First-principles data

* WN (Pm-3m), Br trapped at a vacancy of W, Br next to 3 W and 7 N, host N displaced off the lattice sites: PBEsol on rescaled r²SCAN geometries (remark: not checked against measurements; the lowest interstitial has a host atom off its site, which may take a high barrier to reach; in the undisturbed crystal it would dissolve less, bind to vacancies much more strongly and perhaps move faster; the small cell strains the interstitial, raising its energy) binding energy of interstitial Br to the vacancy (positive if they attract, without zero-point energy) 4.48 eV, binding energy of interstitial Br to the vacancy (positive if they attract, with zero-point energy from r2SCAN) 4.48 eV